DFT results

Cu₃MoS₄ (copper molybdenum sulfide) in No. 215 by DFT (r2SCAN) → d(log moment)/d(log volume) 0.21, bulk modulus under hydrostatic loading 40.7 GPa